First-principles data

According to r2SCAN meta-GGA, lithium fluorosilicate (P321) has an energy separation between the two highest valence bands of 0.00 eV.

According to r2SCAN meta-GGA, ScAgGa2 (Pnma) has a reflectance at 450 nm of 58 %, a reflectance at 550 nm of 59 %, a reflectance at 633 nm of 58 % and a reflectance at 650 nm of 58 %.

At the r2SCAN meta-GGA level, Ba2Pd12Bi7 (P-3) shows a Ba 5d PDOS at E_F (states/eV/Ba atom) of 0.49, a Pd 4d PDOS at E_F (states/eV/Pd atom) of 0.33, a Bi 6s PDOS at E_F (states/eV/Bi atom) of 0.034 and a Bi 6p PDOS at E_F (states/eV/Bi atom) of 0.64.

According to r2SCAN meta-GGA, TiRuPdAl (P4mm) has a resistivity × MFP, worst axis of 88.4 ×10⁻¹⁶ Ω m².

According to r2SCAN meta-GGA, Zr4TaIn3 (I4/mmm) has an absorptive part ε_2 of the interband dielectric function averaged from 800 to 2500 nm of 37.

According to r2SCAN+rVV10 shifted to the HSE06 gap, Ba2ZrTe4 (P21/m) has a refractive index extrapolated to infinite wavelength of 2.62, a high-frequency dielectric constant of 6.86, a n(589 nm) of 3.08, a long-wavelength Δn of 0.036, a birefringence at a wavelength of 589 nm of 0.262 and a direct absorption onset at α = 1 μm⁻¹ of 2.13 eV.

At the r2SCAN meta-GGA level, CaIrGaSn (Amm2) shows an absorption cross section per particle volume (C_abs/V) for a small sphere immersed in water, 400 to 700 nm of 20 μm²/μm³ and an absorption cross section per particle volume (C_abs/V) for a small sphere immersed in water, 700 to 1350 nm of 6.3 μm²/μm³.

At the r2SCAN meta-GGA level, K2Cu2TeO6 (C2/m) shows a conduction-band effective mass along b of 10 m0 and a conduction-band effective mass along a of 23 m0.